Calculated properties

O₆TiZr₂ in P4₂/mnm; r2SCAN meta-GGA; dν/dP of the highest-wavenumber mode 5.5 cm-1/GPa; −d ln ω_max/d ln V 1.50; min. Grüneisen γ (modes ≥ 50 cm-1) -7.5; K_0 216 GPa